{"compound": "monoclinic Ba6ZnRu2O12", "space_group": "C2/m", "method": "DFT-r2SCAN", "u_rms(Ba) along a at 298 K [Å]": 0.085, "RMS atomic displacement (Ba, b axis, 298 K) [Å]": 0.085, "298 K rms displacement ⟨u_c²⟩^(1/2) of barium atoms [Å]": 0.075, "u_rms(Zn) along a at 298 K [Å]": 0.089, "RMS atomic displacement (Zn, b axis, 298 K) [Å]": 0.090, "298 K rms displacement ⟨u_c²⟩^(1/2) of zinc atoms [Å]": 0.075}